DFT results

Task: estimate the r²SCAN result for a CuInP₂S₆-type monolayer of CuScP₂Se₆ (relaxed from a polar start, dipole pointing up) (remark: the same calculation in r2SCAN+rVV10 missed its lab check; another form is lower than the polar one).
Answer: z of the mobile cation relative to the layer's middle 1.236 Å

Task: estimate the GGA-PBEsol result for a CuInP2S6-type monolayer of CuAlP2S6 (relaxed from a polar start, dipole pointing up) (remark: the same calculation in r2SCAN+rVV10 missed its lab check; another form is lower than the polar one).
Answer: z of the mobile cation relative to the layer's middle 1.249 Å